Computed values

At the PBEsol ΔSCF on r2SCAN+rVV10 geometries level, a surface Mg atom (bonded to 5 O; 2.2 Å below the adsorbate-free surface's top heavy atom) beside intact adsorbed SiCl4 on clean MgO(100) slab (coverage 0.71 per nm²) (remark: its lab check passed, but had no case like this; a bond of the surface opens) shows a Mg 2p3/2 binding energy shift relative to the substrate peak of 0.47 eV. At the r2SCAN ΔSCF on r2SCAN+rVV10 geometries level, a Mg atom (bonded to 6 C, and to 2 O of the surface) of intact adsorbed MgCp2 on am-SiO2 with a surface OH concentration of 4.1 per nm² (coverage 0.69 per nm²) (remark: not checked against measurements; one small patch, and a learned potential made the glass; the surface is metastable, as it has a lower form; partly dissociated, with a bond stretched by over 18%) shows a core-level Mg 2p3/2 binding-energy shift (relative to Mg bonded to 10 C in gaseous MgCp2) of -0.82 eV, an initial-state part of the Mg 2p3/2 shift (relative to Mg bonded to 10 C in gaseous MgCp2) of -0.19 eV and a final-state (screening) part of the Mg 2p3/2 shift (relative to Mg bonded to 10 C in gaseous MgCp2) of -0.63 eV.